Calculated properties

* cubic HgO$_{6}$Ra$_{2}$W (Fm-3m, No. 225): a calculation of effective masses (r2SCAN on HSE06's structure, without spin-orbit coupling) average hole effective mass (r2SCAN) 0.68 mₑ, m*$_{DOS}$,e 0.73 mₑ, minimum directional electron effective mass 0.36 mₑ, effective electron mass m$_{n}$* in the direction of largest mass 0.36 mₑ, energy of the next band above the CBM at the same k-point, relative to the CBM 0.74 eV, hole density-of-states effective mass 8.12 mₑ
* cubic Hg$_{2}$TmZn (Fm-3m, No. 225): PBEsol (remark: 4f moments left out) net magnetization 0.00 μ_B/atom
* CuAlGe2As4 (I-4): an optimally tuned hybrid (PBE-based) tuned short-range exact-exchange admixture 22.3 %, spread of the Wannier function used for tuning 1.00 Å²
* monoclinic I$_{4}$K$_{2}$Sn (C2/m, No. 12), gap: HSE06, wavelength: 589, thickness: 500: r²SCAN calculated Kane parameter E$_{p}$ for the transition across the lowest direct bandgap 1.25 eV
* hexagonal K$_{2}$O$_{3}$Te (P6$_{3}$, No. 173), wavelength: 1064: at 1064 nm, r2SCAN carried to HSE06's gap by Miller's rule d$_{eff}$ (1064 nm, best phase-matching direction) 1.16 pm/V, d_eff²/n³ for phase-matched SHG at 1064 nm 0.304 pm²/V², powder SHG coefficient at 1064 nm 2.06 pm/V, largest nonlinear optical coefficient d at 1064 nm with all waves polarised in the same direction 2.94 pm/V
* hexagonal AcBaTe$_{2}$ (P6$_{3}$/mmc, No. 194), wavelength: 633, thickness: 200: PBEsol, from the optical spectrum conduction-electron plasma energy 3.17 eV
* tetragonal Al$_{2}$OsTc (P4/nmm, No. 129): PBEsol cell volume per atom 13.7 Å³/atom
* monoclinic H$_{4}$N$_{2}$TeZn (P2$_{1}$, No. 4): r2SCAN+rVV10 formation energy per atom -0.25 eV atom⁻¹
* tetragonal AgCuI$_{2}$ (P-4m2, No. 115): HSE06 calculated electronic band gap 2.42 eV
* hexagonal BeS (P6$_{3}$mc, No. 186): r2SCAN+rVV10 mass per unit volume 2.38 g/cm3, signed distance to the hull of all other phases (positive above) -1234 meV atom⁻¹, cohesive energy 4.72 eV atom⁻¹ [experimental value: BeS (ZnS type, F-43m): density = 2.36 g/cm³; BeS (zincblende, F-43m): cohesive energy = 200.8 kcal/mol]
* TaWTe4 (Pmn21): rev-vdW-DF2 cell volume per atom 26.0 Å³/atom
* rhombohedral BrClZr (R3m, No. 160): r2SCAN+rVV10 with independent particles and HSE06's gap ion-clamped dielectric constant within the independent-particle approximation (IPA) 8.55, spread of the absorption onset energy E$_{onset}$ between polarisations 0.11 eV, α at λ = 589 nm 16.79 per μm
* orthorhombic Cl$_{2}$HgLi$_{2}$O (Cmc2$_{1}$, No. 36): G0W0 with spin-orbit coupling calculated electronic band gap 5.66 eV
* RaAl6Ge2 (I4/mmm): r²SCAN formation energy per atom -0.17 eV atom⁻¹
* half-Heusler ZrNiGe (F-43m): r²SCAN net magnetization 0.00 μ_B/atom
* tetragonal CuMg$_{4}$Tl$_{5}$ (P4/m, No. 83): PBEsol net magnetization 0.00 μ_B/atom
* rock-salt CV: r²SCAN mass per unit volume 5.87 g/cm3, signed distance to the hull of all other phases (positive above) 72 meV atom⁻¹, cohesive energy 6.68 eV atom⁻¹, N(E$_{F}$) 0.54 per eV per atom [experimental value: density = 5.77 g/cm³ (specific gravity), cohesive energy = 338 kcal/mol]
* Ba4(O2)Br6 (P63mc): r2SCAN+rVV10 cell volume per atom 31.3 Å³/atom
* orthorhombic Cs$_{2}$I$_{3}$K$_{7}$O$_{3}$ (Cmmm, No. 65): r2SCAN+rVV10 mass per unit volume 3.39 g/cm3, cohesive energy 2.81 eV atom⁻¹
* CaNi2Si (Cmcm): r²SCAN mass per unit volume 4.62 g/cm3, signed distance to the hull of all other phases (positive above) 39 meV atom⁻¹, cohesive energy 4.52 eV atom⁻¹, N(E$_{F}$) 0.37 per eV per atom
* monoclinic AuO$_{8}$S$_{2}$Tl (C2/m, No. 12): r2SCAN+rVV10 calculated minimum direct band gap 1.42 eV
* rhombohedral Bi$_{3}$MgPt$_{2}$ (R3m, No. 160): r2SCAN with spin-orbit coupling mean spin-splitting energy ⟨ΔE⟩ at E$_{F}$ (r²SCAN) 137 meV
* tetragonal CaNNi (P4/mmm, No. 123): PBEsol, harmonic lowest Γ-point optical phonon frequency (PBEsol, negative if imaginary) 168 cm⁻¹, highest zone-centre vibrational frequency in PBEsol neglecting LO–TO splitting 890 cm⁻¹, min ω$_{ph}$(q) over cell-doubling q (PBEsol, < 0 if imaginary) 104 cm⁻¹, most negative imaginary-mode wavenumber calculated with the PBEsol functional (0 if none) 0 cm⁻¹, maximum phonon frequency (PBEsol) 911 cm⁻¹, mean vibrational frequency calculated with the PBEsol functional 317 cm⁻¹
* K2Pd(CN)4 (I41/amd): PBE0 calculated minimum direct band gap 6.58 eV, mass per unit volume 2.23 g/cm3